DFT results

## TiIrZn2 [F-43m]
DFT-PBEsol results
softest optical mode frequency at q = 0 (negative if unstable): 119.5 cm-1

## AuCuSn3 [P-1]
DFT-PBEsol results
softest optical mode frequency at q = 0 (negative if unstable): 34.97 cm-1

## AuBiTe [P2_13]
PET-OMat-S (machine-learned potential) results
softest optical mode frequency at q = 0 (negative if unstable): 22.82 cm-1

## MoCo2Al [P4/mmm]
EAM (force field) results
remark: doubtful: it relaxed to a cell whose proportions differ from the given one's by over 8%
softest optical mode frequency at q = 0 (negative if unstable): 168.9 cm-1